{"compound": "BaAg4Zn4", "space_group": "I4/m", "method": "DFT (PBEsol)", "softest optical mode frequency at q = 0 (negative if unstable) [cm⁻¹]": 25.18}
{"compound": "Ca6AuAg", "space_group": "I4/mmm", "method": "PET-OMAD-S (machine-learned potential)", "softest optical mode frequency at q = 0 (negative if unstable) [cm⁻¹]": 46.62}
{"compound": "Ba4IrCuZn2", "space_group": "P-6m2", "method": "DFT (PBEsol)", "softest optical mode frequency at q = 0 (negative if unstable) [cm⁻¹]": 10.52}
{"compound": "Ru2Co2NiAl5", "space_group": "Amm2", "method": "MACE-MPA-0 (machine-learned potential)", "softest optical mode frequency at q = 0 (negative if unstable) [cm⁻¹]": 104.3}
{"compound": "Cs2AgAuTe2", "space_group": "P-6m2", "method": "PET-MAD-S 1.6 (machine-learned potential)", "softest optical mode frequency at q = 0 (negative if unstable) [cm⁻¹]": 29.44}
{"compound": "BaSrCdAs2", "space_group": "Cmc21", "method": "PET-OMat-S (machine-learned potential)", "softest optical mode frequency at q = 0 (negative if unstable) [cm⁻¹]": 58.67}
{"compound": "RaSb2O6", "space_group": "P-31m", "method": "PET-MAD-S 1.6+D3(BJ) (machine-learned potential)", "softest optical mode frequency at q = 0 (negative if unstable) [cm⁻¹]": 92.61}
{"compound": "HfZr4C4", "space_group": "I4/m", "method": "DFT (PBEsol)", "softest optical mode frequency at q = 0 (negative if unstable) [cm⁻¹]": 133.1}
{"compound": "Sc2Fe3Al", "space_group": "P63/mmc", "method": "PET-OMat-S (machine-learned potential)", "softest optical mode frequency at q = 0 (negative if unstable) [cm⁻¹]": 116.3}
{"compound": "ordered In0.5Ga0.5S", "space_group": "Cm", "method": "PET-OMat-S+D3(BJ) (machine-learned potential)", "remark": "doubtful: it relaxed to a cell whose proportions differ from the given one's by over 8%", "softest optical mode frequency at q = 0 (negative if unstable) [cm⁻¹]": 81.14}
{"compound": "SrCoSi", "space_group": "P4/nmm", "method": "SevenNet-0 (machine-learned potential)", "remark": "doubtful: it relaxed to a cell whose proportions differ from the given one's by over 8%", "softest optical mode frequency at q = 0 (negative if unstable) [cm⁻¹]": 71.55}
{"compound": "Cd2HgSSe2", "space_group": "Cmc21", "method": "PET-MAD-S 1.6 (machine-learned potential)", "softest optical mode frequency at q = 0 (negative if unstable) [cm⁻¹]": 28.32}
{"compound": "Ti4CrGe3", "space_group": "I4/mcm", "method": "DFT (r2SCAN)", "softest optical mode frequency at q = 0 (negative if unstable) [cm⁻¹]": 102.2}
{"compound": "BaAu2InBi", "space_group": "I-4m2", "method": "DFT (PBEsol)", "softest optical mode frequency at q = 0 (negative if unstable) [cm⁻¹]": 35.63}
{"compound": "VCoSi", "space_group": "R-3m", "method": "SevenNet-0 (machine-learned potential)", "softest optical mode frequency at q = 0 (negative if unstable) [cm⁻¹]": 138.3}
{"compound": "Ta8Nb5", "space_group": "P-1", "method": "DFT (PBEsol)", "softest optical mode frequency at q = 0 (negative if unstable) [cm⁻¹]": 72.68}